DFT results

Rb2Pb2O3 (space group R-3m) by r²SCAN+rVV10 => density ρ 6.31 g/cc, E_compound − E_competing phases 31 meV per atom, atomisation energy per atom 3.74 eV per atom
Ti2RuAl (space group Fm-3m) by PBEsol => density ρ 6.24 g/cc, density of states at the Fermi energy 0.99 per eV per atom